compound	space group	case	method	remark	electron affinity [eV]
dibarium trisilicate	P21, monoclinic	(001) slab, O-terminated, with Ba beneath, from the bulk band edges	r2SCAN meta-GGA	-	0.37
Tb3WO6(BO3)	P63	(11-20) surface, ending in Tb over TbO2, from the bulk band edges	HSE06 hybrid DFT	4f levels left out	1.65
AgCuIn2Te4	I-4, tetragonal	(101) slab, Te-terminated, with In, Te and In beneath, from the bulk band edges	HSE06 hybrid DFT	-	4.37
Ti3TaO8	P2, monoclinic	(001) slab, terminated by 2 O, with Ta beneath, from the bulk band edges	HSE06 hybrid DFT	-	3.16